DFT results

binary-encounter-Bethe (BEB) theory on Hartree-Fock orbitals with an ωB97M-V threshold gives gaseous SiH3(OtBu) (name: (tert-butoxy)silane) (remark: not checked against measurements) a total electron-impact ionization cross section at 100 eV of 15.2 Å², a total electron-impact ionization cross section at 200 eV of 12.2 Å², a total electron-impact ionization cross section at 500 eV of 7.14 Å² and a total electron-impact ionization cross section at 1000 eV of 4.33 Å².
binary-encounter-Bethe (BEB) theory on Hartree-Fock orbitals with an ωB97M-V threshold predicts that gaseous COBr2 (name: carbonyl bromide) (remark: not checked against measurements) has a total electron-impact ionization cross section at 100 eV of 9.57 Å², a total electron-impact ionization cross section at 200 eV of 7.55 Å², a total electron-impact ionization cross section at 500 eV of 4.41 Å² and a total electron-impact ionization cross section at 1000 eV of 2.66 Å².
binary-encounter-Bethe (BEB) theory on Hartree-Fock orbitals with an ωB97M-V threshold gives gaseous AsH2(OEt) (name: ethoxyarsine) (remark: not checked against measurements) a total electron-impact ionization cross section at 100 eV of 10.7 Å², a total electron-impact ionization cross section at 200 eV of 8.50 Å², a total electron-impact ionization cross section at 500 eV of 4.98 Å² and a total electron-impact ionization cross section at 1000 eV of 3.01 Å².
binary-encounter-Bethe (BEB) theory on Hartree-Fock orbitals with an ωB97M-V threshold gives gaseous TiCl3(OSiH3) (name: trichloro(siloxo)titanium) (remark: not checked against measurements; Hartree-Fock's electronic state may differ from DFT's) a total electron-impact ionization cross section at 100 eV of 16.1 Å², a total electron-impact ionization cross section at 200 eV of 12.8 Å², a total electron-impact ionization cross section at 500 eV of 7.51 Å² and a total electron-impact ionization cross section at 1000 eV of 4.55 Å².
binary-encounter-Bethe (BEB) theory on Hartree-Fock orbitals with an ωB97M-V threshold gives gaseous SnCl(OMe) (name: chloro(methoxo)tin) (remark: not checked against measurements) a total electron-impact ionization cross section at 100 eV of 10.8 Å², a total electron-impact ionization cross section at 200 eV of 8.43 Å², a total electron-impact ionization cross section at 500 eV of 4.89 Å² and a total electron-impact ionization cross section at 1000 eV of 2.94 Å².
binary-encounter-Bethe (BEB) theory on Hartree-Fock orbitals with an ωB97M-V threshold predicts that gaseous MoO3 (name: molybdenum trioxide) (remark: not checked against measurements; Hartree-Fock's electronic state may differ from DFT's) has a total electron-impact ionization cross section at 100 eV of 7.77 Å², a total electron-impact ionization cross section at 200 eV of 6.79 Å², a total electron-impact ionization cross section at 500 eV of 4.31 Å² and a total electron-impact ionization cross section at 1000 eV of 2.70 Å².
binary-encounter-Bethe (BEB) theory on Hartree-Fock orbitals with an ωB97M-V threshold predicts that gaseous SnH2Cl2 (name: dichlorodihydridotin) (remark: not checked against measurements) has a total electron-impact ionization cross section at 100 eV of 9.93 Å², a total electron-impact ionization cross section at 200 eV of 7.52 Å², a total electron-impact ionization cross section at 500 eV of 4.24 Å² and a total electron-impact ionization cross section at 1000 eV of 2.52 Å².
binary-encounter-Bethe (BEB) theory on Hartree-Fock orbitals with an ωB97M-V threshold predicts that gaseous MeCH=NH (name: ethanimine) (remark: not checked against measurements) has a total electron-impact ionization cross section at 100 eV of 7.03 Å², a total electron-impact ionization cross section at 200 eV of 5.66 Å², a total electron-impact ionization cross section at 500 eV of 3.35 Å² and a total electron-impact ionization cross section at 1000 eV of 2.04 Å².